First-principles data

Ge4C, (11-20) film, about 7 Å thick ({110} on the underlying cubic axes), with Si for the outermost Ge
functional: PBEsol
average DOS within approximately ±0.2 eV of the Fermi level: 0.350 states/eV per atom

CaBi (No. 123)
functional: r2SCAN+D3(BJ)
average DOS within approximately ±0.2 eV of the Fermi level: 0.335 states/eV per atom
average Fermi velocity: 11.61 10⁵ m/s

Mg₄Au₃Cu (No. 166), (11-20) face, 11.4 Å slab
functional: r²SCAN
average DOS within approximately ±0.2 eV of the Fermi level: 0.318 states/eV per atom

Pt₈Ge (No. 139)
functional: r2SCAN+SOC
average DOS within approximately ±0.2 eV of the Fermi level: 0.962 states/eV per atom

CaAu₃Zn₃ (No. 176), (0001) face, 6.3 Å slab
functional: PBEsol
remark: doubtful
average DOS within approximately ±0.2 eV of the Fermi level: 0.369 states/eV per atom

V4WIr5 (P4/mmm)
functional: PBEsol
average DOS within approximately ±0.2 eV of the Fermi level: 0.959 states/eV per atom

LaIr2B2C (I4/mmm), (100) surface, 3.8 Å film
functional: r²SCAN
remark: doubtful
average DOS within approximately ±0.2 eV of the Fermi level: 0.618 states/eV per atom

TaWS₃Se (No. 8), 2D sheet, 3 monolayers
functional: r2SCAN+SOC
average DOS within approximately ±0.2 eV of the Fermi level: 0.433 states/eV per atom

CoCu₂Al₃ (No. 156), (11-20) face, 8.2 Å slab
functional: LDA
average DOS within approximately ±0.2 eV of the Fermi level: 0.629 states/eV per atom
spin polarization P close to the Fermi level: -22.08 %
largest single-site spin moment (m_max): 0.928 μ_B

Ag₄CuIn (No. 123), (110) face, 6.3 Å slab
functional: r2SCAN+D3(BJ)
remark: doubtful
average DOS within approximately ±0.2 eV of the Fermi level: 0.446 states/eV per atom

WNi3Zn2 (P4/mmm)
functional: r2SCAN-L
average DOS within approximately ±0.2 eV of the Fermi level: 0.562 states/eV per atom

TiV2Si6 (C222)
functional: PBEsol
average DOS within approximately ±0.2 eV of the Fermi level: 0.335 states/eV per atom
modulus of rigidity (Hill average): 148.0 GPa
E_Hill: 346.8 GPa
νH: 0.171
polycrystalline P-wave velocity: 9.047 km s⁻¹
polycrystalline transverse sound velocity: 5.697 km s⁻¹

GdHg (No. 221), (110) face, 15.7 Å slab
functional: r²SCAN
average DOS within approximately ±0.2 eV of the Fermi level: 0.810 states/eV per atom
spin polarization P close to the Fermi level: 19.16 %
largest single-site spin moment (m_max): 7.506 μ_B

Co₃Ag₂Cu₂ (No. 160), (11-20) face, 6.5 Å slab
functional: PBEsol
average DOS within approximately ±0.2 eV of the Fermi level: 0.785 states/eV per atom
spin polarization P close to the Fermi level: -60.81 %
largest single-site spin moment (m_max): 1.872 μ_B

V₂Pt₃Pd (No. 65)
functional: HSE06
average DOS within approximately ±0.2 eV of the Fermi level: 0.608 states/eV per atom

Ba₂SrAu₆ (No. 191), (10-10) face, 7.1 Å slab
functional: HSE06
average DOS within approximately ±0.2 eV of the Fermi level: 0.260 states/eV per atom

TaTi₂Si₃ (No. 10)
functional: HSE06
average DOS within approximately ±0.2 eV of the Fermi level: 0.426 states/eV per atom

KAu₃Sn₃ (No. 59), (010) face, 11.5 Å slab
functional: TM
average DOS within approximately ±0.2 eV of the Fermi level: 0.382 states/eV per atom

Hf2TiN (Immm)
functional: r2SCAN+SOC
average DOS within approximately ±0.2 eV of the Fermi level: 0.501 states/eV per atom
average Fermi velocity: 3.685 10⁵ m/s

Hf₂TaSe₄Te₂ (No. 12), 2D sheet, thickness 1 layer
functional: HSE06+D3(BJ)
average DOS within approximately ±0.2 eV of the Fermi level: 0.272 states/eV per atom

FePd₃Cu (No. 63), (001) face, 3.9 Å slab
functional: LDA
average DOS within approximately ±0.2 eV of the Fermi level: 1.022 states/eV per atom
spin polarization P close to the Fermi level: -60.73 %
largest single-site spin moment (m_max): 3.169 μ_B

Zr₄NiGa (No. 97)
functional: HSE06
average DOS within approximately ±0.2 eV of the Fermi level: 0.829 states/eV per atom

MnRuCoSn (No. 216)
functional: HSE06
average DOS within approximately ±0.2 eV of the Fermi level: 0.422 states/eV per atom
spin polarization P close to the Fermi level: -24.24 %
largest single-site spin moment (m_max): 3.932 μ_B

SrZn₃ (No. 166), (11-20) face, 4.3 Å slab
functional: r²SCAN
average DOS within approximately ±0.2 eV of the Fermi level: 0.793 states/eV per atom

SrAu₆Ge (No. 166)
functional: WC
average DOS within approximately ±0.2 eV of the Fermi level: 0.315 states/eV per atom

Pd₄Au₅ (No. 71), (010) face, 8.5 Å slab
functional: LDA
average DOS within approximately ±0.2 eV of the Fermi level: 0.874 states/eV per atom

Zr₂Ru₃PdSi₃ (No. 38), (110) face, 3.5 Å slab
functional: r²SCAN
remark: doubtful
average DOS within approximately ±0.2 eV of the Fermi level: 0.652 states/eV per atom

LuPdAl (No. 189), (10-10) face, 6.2 Å slab
functional: r2SCAN+rVV10
remark: doubtful
average DOS within approximately ±0.2 eV of the Fermi level: 0.912 states/eV per atom

GeSeTe (No. 25), 2D sheet, 5 monolayers
functional: PBEsol+D3
average DOS within approximately ±0.2 eV of the Fermi level: 0.338 states/eV per atom

TaCu, (101) thin film, film thickness ~10 Å, {221}-oriented with respect to the parent cubic axes
functional: PBEsol
average DOS within approximately ±0.2 eV of the Fermi level: 0.789 states/eV per atom

CrIr (P-6m2), (11-20) surface, 6.6 Å film
functional: LDA
average DOS within approximately ±0.2 eV of the Fermi level: 1.139 states/eV per atom

FeIrGa (P-62m), (10-10) surface, 10.3 Å film
functional: PBEsol
average DOS within approximately ±0.2 eV of the Fermi level: 0.862 states/eV per atom
spin polarization P close to the Fermi level: -29.32 %
largest single-site spin moment (m_max): 2.821 μ_B